{"compound": "ordered Ga0.2Al0.8As", "space_group": "P2_1", "method": "hybrid DFT (HSE06)", "calculated bandgap energy [eV]": 2.2}
{"compound": "K4ScCr2F12", "space_group": "Imma", "method": "r²SCAN+U", "largest atomic magnetic moment [μ_B]": 3.07, "saturation magnetization [T]": 0.00, "energy gain of the FM state over the most stable alternative spin configuration [meV per magnetic atom]": -5}
{"compound": "Cu2MnGeTe4", "space_group": "I-42m", "method": "DFT (r2SCAN)", "cell volume per atom [Å^3/atom]": 28}
{"compound": "calcite-type chromium orthoborate", "method": "DFT (PBE)", "magnetization M [μB per atom]": 0.0}
{"compound": "GdCoIr2B2", "space_group": "Cmmm", "method": "DFT (r2SCAN)", "bulk modulus [GPa]": 241}
{"compound": "K2LiTi3As4", "space_group": "C222", "method": "DFT (r2SCAN)", "remark": "the magnetic order is undecided", "largest atomic magnetic moment [μ_B]": 0.85, "saturation magnetization [T]": 0.14, "energy gain of the FM state over the most stable alternative spin configuration [meV per magnetic atom]": 0.0}
{"compound": "ScCo3C", "space_group": "Pm-3m", "system": "compare: mixture", "method": "BEEF-vdW", "BEEF-vdW formation energy [eV per atom]": -0.236, "Bayesian error estimate for the energy of formation (BEEF-vdW) [eV per atom]": 0.097, "ensemble uncertainty of the reaction energy for formation from the competing phases [meV per atom]": 58, "proportion of ensemble members predicting it to be more stable than the competing-phase mixture [%]": 55}
{"compound": "Sr3Al2P4", "space_group": "C2/c", "method": "DFT (r2SCAN)", "crystal density [g/cc]": 3.26, "signed distance to the hull of all other phases (positive above) [meV per atom]": -48, "crystal binding energy relative to isolated atoms [eV per atom]": 4.09}
{"compound": "CsLi2FeF6", "space_group": "Immm", "method": "r²SCAN+U", "cell volume per atom [Å^3/atom]": 15}
{"compound": "MnSnF4", "space_group": "I4_1md", "method": "a study of an altermagnet's splitting in HSE06 (with PBE+U's k-mesh correction)", "mean AM spin splitting at the HSE06 level [eV]": 0.068}
{"compound": "CsMnO2", "space_group": "I4_1/amd", "method": "r²SCAN+U", "magnetization M [μB per atom]": 1.0}
{"compound": "K4PdSn4", "space_group": "I-4", "method": "DFT (r2SCAN)", "formation energy from the elements [eV per atom]": -0.3}
{"compound": "half-Heusler NbCoGe", "method": "DFT (r2SCAN)", "cell volume per atom [Å^3/atom]": 15}
{"compound": "Ni2H", "space_group": "P4/nmm", "system": "double counting: fixed, kelvin: 600", "method": "PBEsol+DMFT at 600 K with a fixed double counting", "proportion of states on the magnetic ions at the poorer edge of the DMFT band gap, defined as 0 if the gap is absent or set by a broad band [%]": 0.0}
{"compound": "ZrBH", "space_group": "P6_3/mmc", "method": "DFT (PBE)", "cell volume per atom [Å^3/atom]": 10}
{"compound": "Eu3S2F4", "space_group": "I4/mmm", "method": "DFT (r2SCAN)", "cell volume per atom [Å^3/atom]": 17}
{"compound": "ZnSbF7", "space_group": "Imma", "method": "DFT (r2SCAN)", "magnetization M [μB per atom]": 0.0}
{"compound": "CsLu2F7", "space_group": "R-3m", "method": "hybrid DFT (HSE06)", "calculated smallest direct band-gap energy Eg,dir [eV]": 9.08}
{"compound": "plumbous oxide (PbO)", "space_group": "Cmce", "method": "rev-vdW-DF2", "formation energy from the elements [eV per atom]": -1.2, "experiment": "PbO (red, P4/nmm): formation enthalpy -1.1348 eV/atom (298 K)"}
{"compound": "ScTiO2(AsO4)", "space_group": "Pna2_1", "method": "DFT (r2SCAN)", "cell volume per atom [Å^3/atom]": 12}
{"compound": "SnTeS4", "space_group": "P-3m1", "method": "r²SCAN+rVV10", "formation energy from the elements [eV per atom]": -0.2}
{"compound": "Al3SeS2Cl3", "space_group": "Pmn2_1", "method": "r²SCAN+rVV10", "formation energy from the elements [eV per atom]": -1.5}
{"compound": "KAgV2O6", "space_group": "C2/c", "method": "DFT (r2SCAN)", "magnetization M [μB per atom]": 0.0}
{"compound": "CoFeO3", "space_group": "R3c", "method": "PBE+U", "calculated smallest direct band-gap energy Eg,dir [eV]": 1.59}